Computed values

| compound | system | theory | ΔE_ZPE, adsorbed reactant to TS [eV] | zero-point vibrational energy (ZPVE) contribution to the transition state energy relative to isolated reactants [eV] | zero-point contribution to the adsorption energy of the reactant [eV] | ΔE_ZPE for forming the product from the separated reactants [eV] |
|---|---|---|---|---|---|---|
| low-cristobalite SiO₂(101) carrying 4.9 single silanol (≡Si–OH) sites per nm² | etch step (*CH2)(*O)2SiF + CH3F(g) → (*CH2)(*O)SiF2 + *OCH3 (CH3F breaking the Si-O back bond; CH2 in place of one of the site's O neighbours), simulation box with 1.63 nm² in-plane area | r2SCAN+rVV10 | -0.05 | -0.01 | 0.04 | 0.11 |
| β-Si3N4(10-10) with 4.5 NH2 and 4.5 NH per nm² | etch step (*N)3Si(NH2) + HF(g) → (*N)2SiF(NH2) + *NH (HF breaking the Si-N back bond), 1.32 nm² cell | r2SCAN+rVV10 | 0.00 | 0.05 | 0.06 | 0.11 |